Computed values

| Compound | Symmetry | Functional | Remark | net spin moment [μB/atom] |
|---|---|---|---|---|
| Ca4Lu2O7 | Cmcm | DFT-r2SCAN | - | 0.00 |
| BaVO3Cl | Pnma | r2SCAN+rVV10 | - | 0.00 |
| B2CoGaO6 | R-3, #148 | DFT-r2SCAN | - | 0.00 |
| Ba3Se2SrTe2 | R-3m, #166 | r2SCAN+rVV10 | - | 0.00 |
| B2BaBiKO6 | R-3m, #166 | r2SCAN+rVV10 | - | 0.00 |
| Ag5CuPt3 | Imm2, #44 | r2SCAN+rVV10 | - | 0.00 |
| Sc3HfN4 | Cmmm | DFT-r2SCAN | - | 0.00 |
| GaInS2 | R3m, #160 | DFT-HSE06 | - | 0.00 |
| Al2N4NaSn4Zr8 | Pm, #6 | DFT-r2SCAN | - | 0.00 |
| Ge2O6Si | Ibam, #72 | DFT-HSE06 | - | 0.00 |
| Y2Cu2O5 | Pna21 | DFT-HSE06 | the magnetic order is undecided | 0.00 |
| CaMgW2O8 | P-4n2 | PBE0 | - | 0.00 |